Simulation summary

formula & case & method & remark & intensity-weighted mean harmonic frequency [1/cm] \\
\hline
amorphous SiO$_{2}$ with 4.1 OH/nm² & band of the C-C stretch of CH3 bonded to C (the lower in wavenumber of 2 such; 2 modes per cell) at the reacting site after the step O-H* + SiMe3(NEt2) → O-SiMe2(NEt2)* + CH4, 1.5 nm² cell & r²SCAN+rVV10 & such values missed their lab check in r2SCAN+rVV10; one small patch, and a learned potential made the glass; the product may have lower forms & 895 \\